{"formula": "PbSnS2", "sg": "R-3m", "xc": "r2SCAN meta-GGA", "formation energy [eV/atom]": -0.5}